Calculated properties

When vacancy-compensated Ba-doped HfO₂ in the antipolar Pbca structure, 3.12% Ba on cation sites, 1.56% V_O on O sites (lattice-matched to the polar phase's (111) plane under -1% biaxial strain, own minimum-energy orientation, cation disorder from a single Hf₃₁BaO₆₃ SQS) is calculated with r2SCAN+rVV10, the mean q_B(Ba) is 1.53 e, the mean q_B(Hf) is 2.72 e and the mean q_B(O) is -1.36 e.
When polar orthorhombic (Pca21) ZrO2 with Ba on 3.12% of the cation sites and compensating vacancies on 1.56% of the O sites (clamped to the polar phase's (111) plane at -3% biaxial strain, in its own lowest orientation, one quasi-random Zr31BaO63 cell) is calculated with r2SCAN+rVV10, the mean q_B(Ba) is 1.52 e, the mean q_B(Zr) is 2.68 e and the mean q_B(O) is -1.34 e.